At the r²SCAN level, Nb2 Ru6 V1 Zn3 (No. 71) shows an avg. distance from V to its 8 NNs of 2.579 Å.